{"formula": "Ba2SbO4", "sg": "I4/mmm", "xc": "r²SCAN", "density of states at the Fermi energy including spin-orbit interaction [per eV per atom]": 0.09}
{"formula": "Ba2CaIr", "sg": "Immm", "xc": "r2SCAN+rVV10", "density of states at the Fermi energy including spin-orbit interaction [per eV per atom]": 0.53}
{"formula": "CaCuSn2", "sg": "Cmcm", "xc": "r²SCAN", "density of states at the Fermi energy including spin-orbit interaction [per eV per atom]": 0.27}
{"formula": "Ca3Ag3Au", "sg": "R-3", "xc": "r²SCAN", "density of states at the Fermi energy including spin-orbit interaction [per eV per atom]": 0.39}
{"formula": "BiP2O7", "sg": "P21", "xc": "r²SCAN", "density of states at the Fermi energy including spin-orbit interaction [per eV per atom]": 0.27}
{"formula": "YPt2Al2", "sg": "I4/mmm", "xc": "r²SCAN", "density of states at the Fermi energy including spin-orbit interaction [per eV per atom]": 0.51, "cohesive energy including spin-orbit coupling [eV/atom]": 5.51}
{"formula": "Sr2IrAgN", "sg": "P4/mmm", "xc": "r²SCAN", "density of states at the Fermi energy including spin-orbit interaction [per eV per atom]": 0.38}
{"formula": "AuSnGeAs", "sg": "R3m", "xc": "r2SCAN+rVV10", "density of states at the Fermi energy including spin-orbit interaction [per eV per atom]": 0.33}
{"formula": "Ba2Mg4AuGe3", "sg": "P-4m2", "xc": "r²SCAN", "density of states at the Fermi energy including spin-orbit interaction [per eV per atom]": 0.24}
{"formula": "HfMn2Pt5", "sg": "I4/mmm", "xc": "r²SCAN", "density of states at the Fermi energy including spin-orbit interaction [per eV per atom]": 0.32, "cohesive energy including spin-orbit coupling [eV/atom]": 5.67}
{"formula": "Rh2BiSb", "sg": "P-6m2", "xc": "r²SCAN", "density of states at the Fermi energy including spin-orbit interaction [per eV per atom]": 0.54}
{"formula": "AgAuZn5", "sg": "P4/mmm", "xc": "r²SCAN", "density of states at the Fermi energy including spin-orbit interaction [per eV per atom]": 0.27}
{"formula": "La6PdAu2C", "sg": "P21/c", "xc": "r²SCAN", "density of states at the Fermi energy including spin-orbit interaction [per eV per atom]": 0.94}
{"formula": "Ba5In2Al3Sn", "sg": "P-6m2", "xc": "r²SCAN", "density of states at the Fermi energy including spin-orbit interaction [per eV per atom]": 0.37}
{"formula": "CsCrPuO6", "sg": "Imma", "xc": "r²SCAN", "density of states at the Fermi energy including spin-orbit interaction [per eV per atom]": 0.15}
{"formula": "VNiPt2", "sg": "I4/mmm", "xc": "r²SCAN", "density of states at the Fermi energy including spin-orbit interaction [per eV per atom]": 0.80, "cohesive energy including spin-orbit coupling [eV/atom]": 5.36}
{"formula": "Nb3Mo3SnGe", "sg": "R3", "xc": "r²SCAN", "density of states at the Fermi energy including spin-orbit interaction [per eV per atom]": 0.38}
{"formula": "Mn2Pd3Au4", "sg": "C2/m", "xc": "r²SCAN", "density of states at the Fermi energy including spin-orbit interaction [per eV per atom]": 0.29}
{"formula": "Ca7Bi3N2", "sg": "I4/mmm", "xc": "r2SCAN+rVV10", "density of states at the Fermi energy including spin-orbit interaction [per eV per atom]": 0.25}
{"formula": "MoSb2S", "sg": "C2/m", "xc": "r²SCAN", "density of states at the Fermi energy including spin-orbit interaction [per eV per atom]": 0.16}
{"formula": "NaHg6In", "sg": "Cmmm", "xc": "r²SCAN", "density of states at the Fermi energy including spin-orbit interaction [per eV per atom]": 0.29}
{"formula": "Ti2WPd", "sg": "P4/mmm", "xc": "r²SCAN", "density of states at the Fermi energy including spin-orbit interaction [per eV per atom]": 0.63}
{"formula": "CrCo2Ir", "sg": "Ama2", "xc": "r²SCAN", "density of states at the Fermi energy including spin-orbit interaction [per eV per atom]": 0.62, "cohesive energy including spin-orbit coupling [eV/atom]": 4.81}
{"formula": "La2IrPdP2O2", "sg": "P-4m2", "xc": "r²SCAN", "density of states at the Fermi energy including spin-orbit interaction [per eV per atom]": 0.41}
{"formula": "Y2TaNi9", "sg": "P4/mmm", "xc": "r²SCAN", "density of states at the Fermi energy including spin-orbit interaction [per eV per atom]": 0.23, "cohesive energy including spin-orbit coupling [eV/atom]": 4.96}
{"formula": "MgPt5Si", "sg": "P4/mmm", "xc": "r²SCAN", "density of states at the Fermi energy including spin-orbit interaction [per eV per atom]": 0.59, "cohesive energy including spin-orbit coupling [eV/atom]": 5.24}
{"formula": "Nb12PtAu3", "sg": "Pmmm", "xc": "r²SCAN", "density of states at the Fermi energy including spin-orbit interaction [per eV per atom]": 1.45}
{"formula": "Rb2CeThS4", "sg": "P2/m", "xc": "r2SCAN+rVV10", "density of states at the Fermi energy including spin-orbit interaction [per eV per atom]": 0.63}
{"formula": "WPt3", "sg": "I4/mmm", "xc": "r²SCAN", "density of states at the Fermi energy including spin-orbit interaction [per eV per atom]": 0.68, "cohesive energy including spin-orbit coupling [eV/atom]": 5.98}
{"formula": "VMoNiIr", "sg": "Pmmm", "xc": "r²SCAN", "density of states at the Fermi energy including spin-orbit interaction [per eV per atom]": 0.59}
{"formula": "TiRhPtIn", "sg": "I-4m2", "xc": "r²SCAN", "density of states at the Fermi energy including spin-orbit interaction [per eV per atom]": 0.21}
{"formula": "Ba2Pt2In", "sg": "C2/c", "xc": "r²SCAN", "density of states at the Fermi energy including spin-orbit interaction [per eV per atom]": 0.30}